DFT results

Au₃Sc (Pmmn, orthorhombic) was studied in PBEsol, where its density of states within about 0.2 eV of the Fermi level equals 0.404 states/eV per atom.
A neutral Ta-on-Mo antisite in Ta4MoCr (P4/mmm) (24-atom cell, from the pure elements) was studied in OFR2 (remark: doubtful: it includes the strain energy of another functional's geometry), where its formation energy equals 0.67 eV.
The (11-20) surface of CdHg3ZnTe5 (R3m) (9.1 Å film) was studied in PBEsol+D3(BJ), where its calculated band gap equals 0.93 eV.
Nitrogen-site fluorine (next to 2 Nb, 1 Ti and 3 W) in N₄NbTiW₂ (Amm2, orthorhombic) (1 out of 12) was studied in r²SCAN, where its density of states within about 0.4 eV of the Fermi level equals 0.258 states/eV per atom.
Within MS-B86bl, the Al₅Ir₄Pt (110) surface (P4/mmm, tetragonal) (8.3 Å thin film) is found to have a density of states within about 0.2 eV of the Fermi level of 0.503 states/eV per atom.
the inverse trirutile Cr₂O₆Te (001) surface (18.3 Å thin film) was studied in HSE03 (remark: doubtful: the cell's symmetry or starting geometry may have kept it from a lower structure), where its calculated band gap equals 2.44 eV.
Within HSE06, rhodium-site gold (13-fold site) in Rh₃Sc₂Y (P4/mmm, tetragonal) (1 out of 12) is found to have a density of states within about 0.4 eV of the Fermi level of 0.339 states/eV per atom.
A neutral iodine-on-chlorine antisite (site 2 of 3) in Be₂Cl₃I (Cm, monoclinic) (36-atom supercell) was studied in DD-r2SCANH, where its calculated widest gap near the Fermi level equals 8.082 eV and its calculated gap between filled and empty levels equals 8.082 eV.
Within vdW-DF-C09, Y substituting for Zr in PbZrO3 (Imma) (1 in 6) (remark: doubtful: it includes the strain energy of another functional's geometry) is found to have a substitution energy of 2.24 eV.
Within PBEsol, palladium-site yttrium in delta-Al₃Pd₂ (1 out of 18) is found to have a substitution energy of 3.60 eV.
A neutral N vacancy (site 2 of 4) in V3Mo5N8 (P2/m) (32-atom cell, from the pure elements) was studied in optB88-vdW (remark: doubtful: it includes the strain energy of another functional's geometry), where its formation energy equals 2.43 eV.
MnNi5 (P-62m) was studied in PBEsol+DMFT, where its largest lasting moment of a d shell in the paramagnet equals 3.512 μB and its largest instantaneous moment of a d shell equals 3.679 μB.
Mn3Al10 (P63/mmc) was studied in r2SCAN+rVV10, where its density of states within about 0.4 eV of the Fermi level equals 0.386 states/eV per atom, its spin polarisation near the Fermi level equals -13.82 % and its largest spin moment on one atom equals 2.075 μB.
Cd₂Hg₂SSe₄Zn (Cm, monoclinic) was studied in r²SCAN, where its formation energy equals -0.56 eV per atom.
The (110) surface of HfTiCu (I4mm) (10.7 Å film) was studied in r²SCAN, where its mean distance to the nearest neighbour equals 2.621 Å, its distance between the film's outermost nuclei equals 8.592 Å and its shortest distance between two atoms equals 2.521 Å.
A neutral tantalum-on-molybdenum antisite (site 2 of 5) in Mo₁₄TaW (P4/mmm, tetragonal) (32-atom supercell) was studied in HSE06, where its density of states within about 0.4 eV of the Fermi level equals 0.403 states/eV per atom.
Within LDA, a neutral Zr vacancy (next to 6 Al, 7 Ni and 1 Pd) in Zr2PdNi3Al2 (P3m1) (32-atom cell) is found to have a density of states within about 0.4 eV of the Fermi level of 0.634 states/eV per atom.
Within r2SCAN+rVV10, Mo₂V₂W (R3̄m, rhombohedral) is found to have a density of states within about 0.2 eV of the Fermi level of 0.553 states/eV per atom.
Ruthenium-site nickel in MgRu₂Sc₃ (P4/mmm, tetragonal) (1 out of 8) was studied in r2SCAN+rVV10, where its density of states within about 0.4 eV of the Fermi level equals 0.516 states/eV per atom.
A neutral Zn vacancy (site 1 of 4) in Mg3ScZn8 (P3m1) (36-atom cell) was studied in PBEsol, where its density of states within about 0.4 eV of the Fermi level equals 0.357 states/eV per atom.
the Ge₂Ni₂Pd₄Si (010) surface (Amm2, orthorhombic) (10.9 Å thin film) was studied in HSE06, where its density of states within about 0.2 eV of the Fermi level equals 0.255 states/eV per atom.
In4NAs3 (Amm2) was studied in SOGGA, where its density of states within about 0.4 eV of the Fermi level equals 0.187 states/eV per atom.
Within SCAN, a neutral Ga-on-Li antisite in LiIrGa2 (Fm-3m) (32-atom cell) is found to have a density of states within about 0.4 eV of the Fermi level of 0.384 states/eV per atom.
Within vdW-DF-C09, Mn substituting for Co (next to 2 Co, 4 Cr and 6 Hf) in HfCrCo (Amm2) (1 in 12) (remark: doubtful: it includes the strain energy of another functional's geometry) is found to have a substitution energy of 0.19 eV.